Computed values

## H₂ adsorbed on the Mo(110) surface precovered with 8.0 × 10^14 O atoms/cm², in-plane cell area 1.12 nm²
optB88-vdW//rev-vdW-DF2 results
remark: the same calculation in rev-vdW-DF2 missed its lab check on clean surfaces; it may split as it lands; it binds differently on the clean surface
change in adsorption energy from the clean surface (positive if weaker): 0.26 eV